First-principles data

r2SCAN run on PdBa4O6 in R-3c, No. 167 finished: formation energy = -2.32 eV per atom